compound  space group  case  functional  remark  result
SnBrI  -  nanosheet  r²SCAN  without LO-TO splitting  ω_max(Γ) 157 1/cm
tetragonal SrMn₂B₂O₆  I4̄2m, #121  -  r²SCAN  -  net magnetic moment μ 0.0 μB per atom
NaMo6Se8  R-3  -1.2% biaxial strain in the (0001) plane  PET-MAD-S 1.6 (machine-learned potential)  -  strain energy 1.175 meV/atom; direction-averaged in-plane stress σip (positive for tension) -0.741 GPa
cubic RuSi₂  Fm3̄m, #225  -  WC  -  density of states at the Fermi level 0.858 states/eV per atom
rhombohedral ordered Ba₀.₅Sr₀.₅HfPd₂Bi₂  R3m, #160  -  PET-OMat-S (machine-learned potential)  -  B0 57 GPa
orthorhombic NiCuSn₂  Pnnm, #58  -  RPBE  -  density of states N(E) averaged over approximately EF ± 0.2 eV 0.439 states/eV per atom
tetragonal CSi₉  I4̄m2, #119  -  PET-OMAD-S (machine-learned potential)  -  Voigt–Reuss–Hill shear modulus 57.77 GPa; E_Hill 145.6 GPa; elastic stiffness c11 184.8 GPa; elastic stiffness c12 48.35 GPa; elastic stiffness c13 68.52 GPa; elastic stiffness c33 170.9 GPa
GaIn5P3As3  P3m1  -  GGA-PBEsol  -  Voigt–Reuss–Hill shear modulus 29.96 GPa; E_Hill 77.34 GPa; elastic stiffness c11 104.2 GPa; elastic stiffness c12 45.63 GPa; elastic stiffness c13 32.72 GPa; elastic stiffness c33 123.7 GPa
tetragonal TiTaRu₂  P4/mmm, #123  biaxially strained by -1% in the (001) plane  GGA-PBEsol  -  average band velocity magnitude at EF 3.592 10⁵ m/s; strain energy 2.997 meV/atom; direction-averaged in-plane stress σip (positive for tension) -3.327 GPa
tetragonal W₅Ge₃  I4/mcm, #140  -  GGA-PBE  doubtful: it includes the strain energy of another functional's geometry  E_f 0.2 eV atom⁻¹
trigonal WTi₃SSe₇  P3m1, #156  -  HSE03  doubtful: the step to a band edge, which was taken from another method's bands, may not hold here  calculated bandgap 0.0 eV
Ba2LaNbO6  C2/m  -0.75% biaxial strain in the (010) plane  PET-OMat-S (machine-learned potential)  -  strain energy 1.248 meV/atom; direction-averaged in-plane stress σip (positive for tension) -1.630 GPa